Simulation summary

alpha-quartz SiO₂ (P3₂21), complex of a N substitutional on O and a C substitutional on Si, charge 0, spin 1/2, about C1 symmetry, nucleus: N with 1 C at 1.43 Å and 1 Si at 1.74 Å, part of the defect and with the most spin by r²SCAN on HSE06 geometries (remark: in a test radical the isotropic part was over 25% off the all-electron value) → isotropic hyperfine parameter A_iso of ¹⁴N 57.4 MHz, nitrogen-14 anisotropic hyperfine parameter (A∥ − a)/2 41.4 MHz
6-cation-layer unsupported (112) slab of anatase TiO₂ (space group I41/amd), surface substitution 3 O → 2 N, coverage 1 per 29 Å² on each side by PBEsol on r²SCAN+rVV10 geometries (remark: not checked against measurements; these methods wrongly put other TiO2 phases below rutile) → energy relative to the bulk rutile (P42/mnm) phase and free NH3 and H2O at 0 K 978.3 meV per cation, relative energy of the corresponding bulk phase (bulk rutile, P42/mnm, taken as zero) -63.4 meV per cation
amorphous HfO2 with 6.7 OH per nm², reaction [CH3S]* + HfCp(NMe2)3 → NMe2* + [CH3S]Hf(C5H5)(NMe2)2 (HfCp(NMe2)3 = (cyclopentadienyl)tris(dimethylamido)hafnium) at a full inhibitor layer of methanethiol (bound by MeSH + OH* → CH3S* + H2O; 3.3 per nm²), 1.19 nm² cell by ωB97M-V//r²SCAN+rVV10 (remark: not checked against measurements; from a constrained structure, not a true saddle; one patch of a glass that a learned potential made; the true top may be higher) → TS energy relative to separated reactants -0.52 eV, activation energy from the adsorbed state 0.65 eV
aqueous cleavage of the Zn-O bond of Zn(OH)(H2O)2-OZn(OH)(H2O)2 (a cluster model of an oxide of In, Ga, Zn or Sn, such as IGZO or ITO) by acid hydrolysis with H3O⁺, 1 M etchant, +3 explicit H2O, hydrolytic cleavage by ωB97M-V/SMD//B3LYP-D4 (remark: this method missed its lab check; includes the metal's uptake of water; the metal may hold too few waters; forms with a further bridge, which can be much lower, were left out) → ΔE_elec(TS, Zn–O cleavage) vs. separated reactants -99.6 kJ/mol, electronic energy of the post-reactive complex measured from the reactants at infinite separation -115.1 kJ/mol